With optB88-vdW//rev-vdW-DF2, we obtain for the reaction Ru(C2H5)Cp(CO)2* + O* → Ru(C2H4)Cp(CO)2* + OH* on Ru(0001) precovered with 5.0 O per nm² (A = 1.59 nm²) (remark: the same calculation in rev-vdW-DF2 missed its lab check on clean surfaces' barriers; the clean surface's cell may differ in width) a transition-state destabilisation relative to the clean surface, both energies referenced to the gas (positive = less stable) of 1.12 eV.

With optB88-vdW//rev-vdW-DF2, we obtain for the reaction H2* → 2 H* on Mo(110) precovered with 2.3 PhEt per nm² (1.75 nm² cell, PhEt: ethylbenzene) (remark: the same calculation in rev-vdW-DF2 missed its lab check on clean surfaces' barriers; the clean surface's cell may differ in width) a transition-state destabilisation relative to the clean surface, both energies referenced to the gas (positive = less stable) of -0.02 eV.